Simulation summary

Task: estimate the optB88-vdW//rev-vdW-DF2 result for the CH3I adsorbate on the Ni/Si-terminated NiSi(111) facet (remark: the same calculation in rev-vdW-DF2 missed its lab check on binding energies).
Answer: harmonic free energy of adsorption at 10 Pa (200 °C) 0.46 eV, harmonic free energy of adsorption at 10 Pa (300 °C) 0.68 eV and harmonic free energy of adsorption at 10 Pa (400 °C) 0.89 eV

Task: estimate the r2SCAN result for an O atom (bonded to 1 In and 2 Ga; 3.96 Å from the defect) at interstitial H (charge -1; as a hydroxyl; nearest metals Ga at 2.3 Å, Ga at 2.5 Å, In at 2.7 Å, Ga at 2.9 Å and In at 3.1 Å) in amorphous In-Ga oxide (In:Ga = 1:2) (remark: such values missed their lab check; a learned potential made the glass; metals trap two of the electrons, and in HSE06 such forms are almost never as stable as charge +1).
Answer: quadrupole coupling C_Q of ¹⁷O 5.58 MHz and field-gradient asymmetry η 0.59

Task: estimate the r2SCAN + a Boltzmann size-effect model result for cubic Li2AuIn in F-43m, no. 216 (single-crystalline, (110) top surface, in-plane current with I ⟂ [1-10], specularity parameter p = 0 at all surfaces) (remark: not checked against measurements; its bulk resistivity comes from a calculation that missed its lab check).
Answer: thin-film resistivity at 295 K (5 nm thick) 17.7 μΩ cm, thin-film resistivity at 295 K (10 nm thick) 13.5 μΩ cm and thin-film resistivity at 295 K (20 nm thick) 11.2 μΩ cm

Task: estimate the r2SCAN+rVV10 result for SnCl4 adsorbed on α-quartz SiO2(0001) with 9.7 × 10¹⁴ geminal silanols per cm² (molecular adsorption, coverage 0.70 nm⁻²).
Answer: deformation energy of the surface 0.25 eV, deformation energy of the adsorbate 0.32 eV, interaction energy of the deformed adsorbate and surface -1.22 eV, nonlocal dispersion term of the adsorption energy -0.38 eV, zero-point energy change on adsorption 0.02 eV and highest harmonic wavenumber of the adsorbate 380 cm-1

Q: What does r2SCAN give for Au in an interstitial position (Au_i) in α-Al2O3?
A: The distance from the Au atom to its nearest neighbour, Al (charge -1) is 2.23 Å.

Q: What does optB88-vdW//rev-vdW-DF2 give for CH3NCH(O)O(ads) on Cu(111) (remark: the same calculation in rev-vdW-DF2 missed its lab check; some starts fell apart, so it may be short-lived)?
A: The formation energy (against CH4(g), NH3(g), H2O(g) and H2(g)) is 3.84 eV.

Q: What does HISS give for interstitial O in β-Si3N4 in P63/m (net spin 1 μB at charge -1 and 0 μB at charge -2) (remark: one charge is never the lowest (negative U); one vibration describes it poorly; such values missed their lab check)?
A: The Huang Rhys factor (charge -1, from the geometry of charge -2) is 30, the effective phonon energy (charge -1, along the -1/-2 configuration coordinate) is 39 meV, the Huang Rhys factor (charge -2, from the geometry of charge -1) is 49, the effective phonon energy (charge -2, along the -1/-2 configuration coordinate) is 44 meV and the emission width at 0 K (electron capture at charge -1) is 0.49 eV.

Q: What does dielectric-dependent r2SCAN hybrid on r2SCAN geometries give for Au on Si's site at the Frank partial of interstitial type in Si in Fd-3m (Burgers vector 1/3⟨111⟩, line along ⟨110⟩, fault plane (111), core structure: 5/7 ring, with every atom fourfold, one defect per 15.4 Å of line) (remark: the same calculation in r2SCAN missed its lab check)?
A: The binding energy to the dislocation (positive if they attract, Fermi level at mid-gap, charge -1 at the core and 0 in the bulk) is 2.08 eV.

Q: What does PBEsol on r2SCAN geometries give for an O vacancy (1.3 Å outside the electrode's outer plane that the polarization points away from; nearest its centre are Ti at 2.1 Å, Ti at 2.1 Å and Zr at 2.2 Å) in a stack of orthorhombic Hf0.5Zr0.5O2 between TiN(111) electrodes with 5.6 more O per nm² (remark: atoms' shifts narrowly missed their lab check; one small model of the interface; the oxide has a head-to-head domain wall)?
A: The initial-state Ti 2p binding-energy shift caused by the defect (mean over 2 atoms 2.1 Å from the defect's centre) is -0.28 eV, the initial-state Zr 3d binding-energy shift caused by the defect (one atom 2.2 Å from the defect's centre) is -0.23 eV, the initial-state Ti 2p binding-energy shift caused by the defect (one atom 2.3 Å from the defect's centre) is -0.28 eV, the initial-state N 1s binding-energy shift caused by the defect (one atom 2.9 Å from the defect's centre) is 0.00 eV, the initial-state O 1s binding-energy shift caused by the defect (mean over 3 atoms 2.9 Å from the defect's centre) is 0.06 eV and the initial-state O 1s binding-energy shift caused by the defect (mean over 3 atoms 3.0 Å from the defect's centre) is 0.07 eV.

Q: What does PBEsol + non-self-consistent spin-orbit coupling on rescaled r2SCAN geometries give for a freestanding (110) thin film (t = 0.41 nm) of cubic RuSi in Pm-3m, no. 221 (2 monolayers)?
A: The density of states at the Fermi level is 0.744 states/(eV atom).

Task: estimate the CCSD(T)//ωB97X-D3(BJ) result for bond scission in a free GeH(OH) molecule to form GeH and OH (remark: not checked against measurements).
Answer: bond dissociation energy at 0 K 4.30 eV

Task: estimate the HISS result for a regular In-O bond near the interface of amorphous Al2O3 on amorphous InGaZnO4 (2.0 Å into the amorphous InGaZnO4 from interface 1, total charge 0, reaction: among the atoms of In-O + HF, a step that breaks In-O, In-O, In-O, In-O, Zn-O, O-Al and O-H and forms In-O, In-O, In-F, In-O, O-Al, O-Al and O-H) (remark: one path at one site in one model; may include a change elsewhere in the stack; not checked against measurements).
Answer: reaction energy (final less initial state) -0.73 eV

Task: estimate the ωB97M-V//ωB97X-D3(BJ) result for the gas-phase protolysis MoO2Cl2 + H2O2 → MoO2(OOH)Cl + HCl (remark: this method missed its lab check on transition metals' reaction enthalpies).
Answer: reaction enthalpy at 298 K 10.9 kJ/mol, Gibbs energy of reaction at 100 °C and 1 bar 16.7 kJ/mol, Gibbs energy of reaction at 200 °C and 1 bar 18.1 kJ/mol, Gibbs energy of reaction at 300 °C and 1 bar 19.4 kJ/mol and Gibbs energy of reaction at 400 °C and 1 bar 20.5 kJ/mol

Q: What does r2SCAN+rVV10 give for the reaction Si-Si + NH3 → Si-NH2 + H-Si of one molecule with one Si-Si bond in hydrogenated amorphous silicon-carbon alloy (a-SiC:H) with 42 at.% H (model composition Si40C44H60) (at one 2.39 Å bond picked for a low transition state, with the attacked Si bonded to 2 C and 2 Si, and the leaving Si to 1 H, 2 C and 1 Si at angles of 98°, 116° and 116° to the bond, in the product) (remark: the glass is a bond-switching model)?
A: The Bader charge of the attacked Si is 2.38 e, the Bader charge of the leaving Si is 2.72 e, the Bader charge of the molecule's N is -1.57 e and the Bader charge of the transferred H is -0.68 e.

Q: What does HSE06 on r2SCAN geometries give for an In atom (neighbours O at 2.06, 2.06, 2.08, 2.17 and 2.29 Å; nearest metal Zn at 3.28 Å; 4.36 Å from the defect) at an O vacancy (charge +1; the missing O was bonded to 2 In and 2 Zn; nearest metals Zn at 2.0 Å, In at 2.0 Å, In at 2.4 Å, Zn at 2.8 Å and In at 3.4 Å) in amorphous In-Ga-Zn oxide (In:Ga:Zn = 2:1:3) (remark: not checked against measurements; a learned potential made the glass; it may ionize in a larger cell; this method's Ga and In couplings were 30 to 70% too small in two measured radicals; the isotropic part lacks core polarization; this form is never the stable one in HSE06)?
A: The isotropic ¹¹⁵In hyperfine coupling is 85.7 MHz, the principal ¹¹⁵In hyperfine value (smallest in size) is 84.5 MHz, the principal ¹¹⁵In hyperfine value (middle in size) is 85.3 MHz and the principal ¹¹⁵In hyperfine value (largest in size) is 87.2 MHz.

Task: estimate the transition-state theory on rev-vdW-DF2//r2SCAN+rVV10 result for the reaction Ru(EtCp)(NC4H4) → C11H12NRu* + H* (by C-H scission; Ru(EtCp)(NC4H4) = (ethylcyclopentadienyl)(pyrrolyl)ruthenium) on Cu2O(100) with 5.6 bridging OH per nm² (a model of copper's native oxide) (1.43 nm² cell, gas at 10 Pa) (remark: this method missed its lab check on sticking probabilities; a by-product's leaving isn't counted; the product can fall back, so it assumes a further step that takes 1 s; with estimated vibrations).
Answer: log10 of the net rate per site in s⁻¹, ignoring competing reactions (150 °C) -10.7, log10 of the net rate per site in s⁻¹, ignoring competing reactions (250 °C) -11.4, log10 of the net rate per site in s⁻¹, ignoring competing reactions (350 °C) -11.9 and log10 of the net rate per site in s⁻¹, ignoring competing reactions (450 °C) -12.3